Simulation summary

Q: What does RPBE give for LiCuCo$_2$O$_4$ (C2/m)?
A: The calculated min. direct gap is 0.638 eV.

Q: What does PBEsol give for InGa$_2$Al$_2$As$_5$ (R3m)?
A: The average volume per atom is 23.8 Å3/atom.

Q: What does PBE give for rhombohedral CsGeBr3 (R3m)?
A: The electron effective mass is 0.25 m₀.

Task: estimate the PBE result for NbMoN$_2$ (P$\bar{3}$m1) (P$\bar{3}$m1 ordering, 25% unlike pairs).
Answer: unit-cell edge length a 2.896 angstrom, c 5.758 angstrom, calculated density 8.610 g cm⁻³ and mean nearest-neighbour distance 2.197 angstrom

Q: What does SevenNet-0 (machine-learned potential) give for Nb4Cr4CN3 (Amm2)?
A: The arithmetic mean of the Voigt and Reuss shear moduli is 64.41 GPa, the Young's modulus (Voigt–Reuss–Hill average) is 179.3 GPa, the Poisson's ratio ν$_H$ in the Hill approximation is 0.392, the polycrystalline longitudinal sound velocity is 6.842 km s⁻¹, the polycrystalline transverse sound velocity is 2.889 km s⁻¹ and the θ$_D$ from elastic constants is 432.6 K.

Q: What does PET-OMat-S (machine-learned potential) give for CsYZn8 (C2/m)?
A: The arithmetic mean of the Voigt and Reuss shear moduli is 11.88 GPa and the Young's modulus (Voigt–Reuss–Hill average) is 29.60 GPa.

Q: What does PBE give for ordered AlP$_{0.25}$As$_{0.75}$ (Pmm2)?
A: The heat of formation is -0.52 eV/atom.

Q: What does PBE0@PBE give for TaNbO5 (Pmn21)?
A: The calculated band gap E$_g$ is 4.77 eV.

Q: What does PW91 give for TaAs (P6$_3$/mmc) (remark: doubtful: it includes the strain energy of another functional's geometry)?
A: The energy difference ΔE with respect to the I41md phase is 82.80 meV per atom.

Q: What does PBE give for TiWC (P3m1) (at a pressure of 10 GPa)?
A: The electronic density of states near the Fermi level (within about 0.2 eV) is 0.321 states/eV per atom and the mean Fermi speed is 2.246 10⁵ m/s.

Q: What does PBEsol give for HfSn$_3$O$_8$ (Pmmm) (at a pressure of 3 GPa)?
A: The first-shell O bond distance (max.) is 2.202 angstrom and the volumetric strain is -1.288 %.

Q: What does WC give for thortveitite-type Mg$_2$As$_2$O$_7$ (C2/m) (remark: doubtful: it includes the strain energy of another functional's geometry)?
A: The heat of formation is -1.85 eV/atom.

Task: estimate the PBEsol+D3(BJ) result for a two-dimensional structure of ordered Sn$_{0.75}$Ge$_{0.25}$S$_2$ (uniaxially strained by +3% along a shortest lattice vector).
Answer: calculated band gap E$_g$ 1.03 eV

Q: What does GFN1-xTB (tight binding) give for InGa$_5$As$_5$Sb (P3m1) (+2.4% equibiaxial strain in (0001), other strain components zero)?
A: The E$_{strained}$ − E$_{unstrained}$ is 11.58 meV per atom and the half-trace of the in-plane stress tensor (compression negative) is 2.909 GPa.

Task: estimate the optB88-vdW result for VPtTe$_4$ (P2/m) (remark: doubtful: it includes the strain energy of another functional's geometry).
Answer: heat of formation -0.18 eV/atom

Q: What does PBEsol give for ordered Ge$_{0.25}$Sn$_{0.75}$O$_2$ (Cmmm)?
A: The calculated band gap E$_g$ is 0.52 eV.